## BF3 adsorbed on TiN(111), with a full layer of O in the places of the next N, and H on one O in three, coverage 1.08 per nm², intact
rev-vdW-DF2 results
remark: an idealized termination
shortest bond from adsorbate B to surface O: 1.53 Å